Simulation summary

r²SCAN+rVV10 predicts that Ba7AgBi2O2 (space group I4/mmm, no. 139) has an elastic modulus c11 of 62.6 GPa, an elastic modulus c12 of 27.5 GPa, an elastic modulus c13 of 22.2 GPa, an elastic modulus c33 of 50.0 GPa, an elastic modulus c44 of 18.2 GPa and an elastic modulus c66 of 22.3 GPa.